Simulation summary

We ran r2SCAN+rVV10 on the band of the Si-H stretch of SiH bonded to three Si (2 modes per cell) at the reacting site after the step Si-H* + CoCp2 → Si-C5H5* + CoH(C5H5) on Si(100)-(2×1), with one H on each dimer atom (1.2 nm² cell) (remark: the product may have lower forms) and found that its harmonic wavenumber (intensity-weighted mean) is 2187 cm-1, its anharmonic wavenumber (Morse estimate) is 2108 cm-1 and its harmonic wavenumber with D in place of H is 1573 cm-1.

We ran r2SCAN + T-matrix and Boltzmann transport on the chlorine interstitial (Cl_i) in 4H-silicon carbide (space group P6_3mc) (4H host, orientation-averaged, 1×10²⁰ defects per cm³ in charge state +1, scattering by free electrons and holes omitted) (remark: this method missed its lab check on dopants that give free carriers; the defect's scattering is probably a little low) and found that its reduction of the lattice thermal conductivity at 300 K is 51 % and its added thermal resistivity at 300 K is 2.4 m K/kW.

We ran RPBE//r2SCAN+rVV10 on the etch step *Mg + *OH + HCl(g) + H2O(g) → *Mg-Cl + H2O(g) + H2O(g) (HCl turning OH into H2O, with H2O as the proton's relay) on hydroxylated MgO(111) with 13.1 bridging OH per nm² (lateral cell size: 0.91 nm²) (remark: not checked against measurements) and found that its reaction energy (from the separated reactants to the separated products) is -0.25 eV, its reaction energy (from the separated reactants to the adsorbed products, before desorption) is -0.53 eV and its desorption energy of both gaseous products is 0.28 eV.

We ran r²SCAN on AlSb (F-43m) with Cd on 3.12% of the Al sites (5.4×10²⁰ cm⁻³) (periodic array of neutral dopants, at the undoped r2SCAN+rVV10 lattice) (remark: the same calculation in HSE06 missed its lab check) and found that its change from spin-orbit coupling in the optical effective mass (undoped host with as many holes in rigid bands) is 23 %.

When Ta at the (114)[1-10] Σ9 STGB of fcc Rh (areal solute density 0.82 atoms/nm²) is calculated with r²SCAN (remark: this method missed its lab check), the segregation energy from its most stable site in bulk Rh (negative if bound) (most stable site) is -0.41 eV.

When zinc replacing germanium (Zn_Ge) in rutile germania (net spin moment: 2 μB for charge 0, 1 μB for charge -1, metastable defect configuration for charge 0) is calculated with DD-r2SCAN (remark: a lower electronic state was found; such values missed their lab check), the effective phonon energy (charge 0, along the 0/-1 configuration coordinate) is 35 meV, the relaxation energy (charge -1, from the geometry of charge 0) is 1.54 eV, the Huang Rhys factor (charge -1, from the geometry of charge 0) is 40, the effective phonon energy (charge -1, along the 0/-1 configuration coordinate) is 34 meV and the emission width at 0 K (electron capture at charge 0) is 0.57 eV.

When iridium replacing yttrium (Ir_Y) in cubic yttria (lattice site of multiplicity 8 and Wyckoff letter a, bonded to 6 O, bond lengths averaging 2.28 Å) is calculated with HSE (remark: spin-orbit coupling matters here, and is left out; less sure for a partly filled d or f shell; the host's gap may be too narrow), the transition level above valence band (+3/+2) is 0.82 eV and the transition level below conduction band (+2/+1) is 4.01 eV.

We ran GGA-PBEsol on the polar Pca2₁ phase of Hf0.5Zr0.5O2 with 3.12 cat.% Y and H on 1.56% of anion sites (zero stress, one Zr16Hf15YO63H SQS supercell, coherent switching, oxygen moving across the cation planes, Pbcm pathway) (remark: the same calculation in r2SCAN+rVV10 missed its lab check; real films switch at far lower fields) and found that its intrinsic coercive field from the path's steepest slope (forward) is 16.8 MV/cm and its intrinsic coercive field from the path's steepest slope (backward) is 16.3 MV/cm.

We ran PBEsol on rescaled r2SCAN geometries on a free-standing (111) nanofilm (thickness 0.76 nm) of cobalt monosilicide (CoSi) (space group P2_13) (Cl-covered top face (3 atoms per nm², ordered), Co termination cut 0.71 Å above the next Si layer, opposite face unlike it, 12 atomic planes) (remark: functionals differ widely on its moments) and found that its largest atomic magnetic moment is 0.52 μB, its lowest atomic magnetic moment (negative if opposed to the largest) is -0.07 μB and its net sum of the atomic magnetic moments (per 25-atom cell) is 2.74 μB.

We ran r2SCAN+rVV10 on rescaled rev-vdW-DF2 geometries on H occupying a single Si vacancy 0.6 Å below the δ-Ni2Si(100) surface with Ni termination (b < a < c, H at the edge of the vacancy, including the vacancy formation energy) (remark: the same calculation in rev-vdW-DF2 missed its lab check on pure metals) and found that its segregation energy (from the like site 3.5 Å deep, negative if this site is favored) is 0.19 eV.

We ran r2SCAN on HSE06 geometries on the phosphorus–silicon complex (P_Si–Si_Hf) in hafnium orthosilicate (HfSiO4) (space group I4_1/amd) (charge 0, spin 1/2, about C1 symmetry, nucleus: O with 2 Si at 1.66 to 1.77 Å and 1 Hf at 2.29 Å, 1.77 Å from the atom with the most spin) and found that its quadrupole coupling eQVzz/h of ¹⁷O is -4.88 MHz and its net spin on the atom (in its Voronoi cell) is 0.052 electrons.

We ran r²SCAN on an O atom (bonded to 1 Ga and 3 Zn; to 1 Ga and 2 Zn without the defect; 3.47 Å from the defect) at interstitial H (charge -1; as a hydroxyl; nearest metals Ga at 2.4 Å, Ga at 2.5 Å, Zn at 2.8 Å, Ga at 2.8 Å and Zn at 3.3 Å) in gallium zinc oxide (amorphous, 1 Ga per 2 Zn) (remark: such values missed their lab check; a learned potential made the glass; it may ionize in a larger cell; metals trap two of the electrons, and in HSE06 such forms are almost never as stable as charge +1; includes a lasting rearrangement of the glass) and found that its quadrupole coupling C_Q of ¹⁷O is -2.00 MHz and its field-gradient asymmetry η is 0.28.